Computed values

Task: estimate the r2SCAN+rVV10 result for a vacuum-separated HfO2 (001) slab containing 6 cation planes and constructed from the antipolar orthorhombic structure (space group Pbca) (10.0 × 5.2 × 5.0 Å cell setting, -1.5% equibiaxial strain, adsorbate-free) (remark: not checked against measurements; the k-mesh can miss a band edge).
Answer: ionisation potential averaged over the two faces 7.03 eV, electron affinity referenced to the mean vacuum level of the two surfaces 2.95 eV and computed bandgap energy (counting any surface states) 4.09 eV

Q: What does r2SCAN+rVV10 give for a vacuum-separated ZrO2 (211) slab containing 5 cation planes and constructed from the antipolar orthorhombic structure (space group Pbca) (10.1 × 5.3 × 5.1 Å cell setting, bare surfaces, lateral lattice parameters relaxed, areas from the unrelaxed slab) (remark: not checked against measurements; the k-mesh can miss a band edge)?
A: The ionisation potential averaged over the two faces is 7.16 eV, the electron affinity referenced to the mean vacuum level of the two surfaces is 3.13 eV and the computed bandgap energy (counting any surface states) is 4.02 eV.

Q: What does one-shot HSE06 on r2SCAN+rVV10 orbitals and geometries give for a free-standing (100) film of 12 cation layers cut from monoclinic (P21/c) Hf0.5Zr0.5O2 (Hf and Zr in alternate planes, bare) (remark: not checked against measurements; the k-mesh can miss a band edge)?
A: The ionisation potential averaged over the two faces is 8.26 eV, the electron affinity referenced to the mean vacuum level of the two surfaces is 3.10 eV and the computed bandgap energy (counting any surface states) is 5.17 eV.